First-principles data

crystal & case & theory & remark & result \\
\hline
otherwise H-terminated Si(110) & band of the bend of SiH bonded to three Si (4 modes per cell) beside the reacting site before the step PH3(g) → PH2* + H* (at two bonded surface atoms (bare Ge and bare Ge)), cell covering 1.3 square nanometres & PBEsol & not checked against measurements & infrared intensity per cell for polarization perpendicular to the surface 1.5 km/mol \\
amorphous In-Ga-O with In:Ga = 1:5 & O atom (neighbours Ga at 1.82 Å (which has 4 O), Ga at 1.90 Å (5 O), Ga at 1.92 Å (5 O)), defect-free quenched configuration #8, spectral broadening 1 eV, measured ZnO peak used as the energy calibration standard & r2SCAN with a full core hole & such values missed their lab check; a learned potential made the glass & E_onset (O K-edge, σ = 0.25 Mb) 532.82 eV; normalized first moment of the O K-edge XAS spectrum over 528–548 eV 539.14 eV; position of the 1st of 2 absorption peaks at the O K edge 534.8 eV; O K-edge absorption peak energy (2nd of 2 peaks) 538.2 eV \\
amorphous SiO₂ with a monoclinic HfO₂(001) overlayer & O atom (bonded to 1 Si at 1.61 Å and 1 Hf at 2.00 Å with an angle of 130°; 4.9 Å from the defect's centre; 0.8 Å into the amorphous SiO2 from the interface) at an O vacancy with added 2 H (charge +2; 0.1 Å into the monoclinic HfO2 from the interface) in a stack & PBEsol ΔSCF on HSE06 geometries & atoms' shifts narrowly missed their lab check; one small model of the interface; includes this model's interface dipole & O 1s core-electron binding energy (CEBE) minus its mean inside the monoclinic HfO₂ without the defect 0.60 eV; initial-state component of the O 1s CLS vs. the mean line in the interior of pristine m-HfO₂ -0.09 eV; final-state component of the O 1s CLS vs. the mean line in the interior of pristine m-HfO₂ 0.69 eV \\
Si(001) surface covered with SiO₂ & Si dangling bond (backed by three Si, a centre of the Pb family) near the interface, 0.9 Å into the Si from interface 1, total charge 0, reaction: Si-H + H′2 → Si-H′ + HH′ & r2SCAN + transition-state theory with a kT/h prefactor & one path at one site in one model; the same calculation in HSE06 missed its lab check & log10 of the forward rate constant (s⁻¹) from the ZPE-corrected barrier at 125 °C -20.3; log10 of the forward rate constant (s⁻¹) from the ZPE-corrected barrier at 400 °C -6.5; zero-point-corrected log10 of the reverse reaction rate in s⁻¹ at 125 °C -18.3; zero-point-corrected log10 of the reverse reaction rate in s⁻¹ at 400 °C -5.3 \\
reaction MoCp(CO)2(NO)* → Mo(CO)2(NO)* + (Cp)* on Mo(321) precovered with 10.8 NH per nm² & 1.67 nm² of surface per periodic cell & rev-vdW-DF2 & this method missed its lab check on clean surfaces' barriers; the barrier may be far too high, as the path may not begin at the reactant's lowest pose; only an estimate, as no saddle converged & transition-state level on the energy profile, with the gas-phase reactant as zero 0.37 eV \\
hydrogenated amorphous silicon carbonitride (SiCN:H) with 21% H (modelled as Si46N32C26H28) & reaction Si-C + HCl → Si-Cl + H-C of one molecule with one Si-C bond, at one 1.96 Å bond picked for a low transition state and as typical, with the attacked Si bonded to 2 N and 2 C, and the leaving C to 1 H and 3 Si at angles of 106°, 114° and 120° to the bond & PBE0-D3(BJ) on r2SCAN+rVV10 geometries & barely checked against measurements; the glass is a bond-switching model; this glass's gap and easiest reactions may be those of defects; probably about 0.2 eV too low, to judge by coupled cluster on molecules & energy of the transition state with respect to the separated reactants (free molecule and glass) 0.49 eV; E_act with respect to the molecule's most favorable state next to the bond 1.07 eV \\
elementary step Si₃H₈* → SiH₃SiH₂SiH₂* + H* on the Si-terminated (101̄2) surface of TaSi₂ at a preadsorbed Si coverage of 11.8 nm⁻² & 1.53 nm² of surface per periodic cell & optB88-vdW//rev-vdW-DF2 & the same calculation in rev-vdW-DF2 missed its lab check on clean surfaces' barriers & ETS − EIS, with the adsorbed reactant as initial state 0.59 eV; reverse Ea relative to isolated adsorbed products 1.72 eV; transition-state level on the energy profile, with the gas-phase reactant as zero -0.18 eV \\
the aqueous cleavage of the Ge-O bond of Ge(OH)3-OSiH3 (a cluster model of SiGe's oxide) by acid hydrolysis with H3O⁺ & 6 further explicit waters, etchant at 1 mol/L, an alternative to the lowest path found, associative path & PBE0-D3(BJ)/SMD//B3LYP-D4 & this method missed its lab check; probably too high, as the hydronium must stay beside the bond & Gibbs free energy barrier at 25 °C (largest rise from the reactants or any preceding minimum) 49.1 kJ/mol \\